DFT results

1. RuCp2 adsorbed on Al/Ru-terminated RuAl(110): r2SCAN+rVV10//rev-vdW-DF2 (remark: the same calculation in rev-vdW-DF2 missed its lab check on binding energies; the slab's lower magnetic state isn't used) harmonic Gibbs free energy of adsorption at 10 Pa and 200 °C 0.20 eV, harmonic Gibbs free energy of adsorption at 10 Pa and 300 °C 0.45 eV, harmonic Gibbs free energy of adsorption at 10 Pa and 400 °C 0.70 eV
2. surface-bound CH3CH(CH3)NCHCH3 on aluminum-terminated Ni2Al3(10-11): RPBE//rev-vdW-DF2 (remark: the same calculation in rev-vdW-DF2 missed its lab check on binding energies) harmonic Gibbs free energy of adsorption at 10 Pa and 200 °C 0.39 eV, harmonic Gibbs free energy of adsorption at 10 Pa and 300 °C 0.69 eV, harmonic Gibbs free energy of adsorption at 10 Pa and 400 °C 0.98 eV
3. CH3CCH* on Al/Cu-terminated η2-CuAl(001), Miller indices in the b < c < a setting: optB88-vdW//rev-vdW-DF2 (remark: the same calculation in rev-vdW-DF2 missed its lab check on binding energies) harmonic Gibbs free energy of adsorption at 10 Pa and 200 °C -0.79 eV, harmonic Gibbs free energy of adsorption at 10 Pa and 300 °C -0.53 eV, harmonic Gibbs free energy of adsorption at 10 Pa and 400 °C -0.28 eV
4. surface-bound CO2 on aluminum-terminated NiAl(100): RPBE//rev-vdW-DF2 (remark: the same calculation in rev-vdW-DF2 missed its lab check on binding energies) harmonic Gibbs free energy of adsorption at 10 Pa and 200 °C -0.12 eV, harmonic Gibbs free energy of adsorption at 10 Pa and 300 °C 0.13 eV, harmonic Gibbs free energy of adsorption at 10 Pa and 400 °C 0.38 eV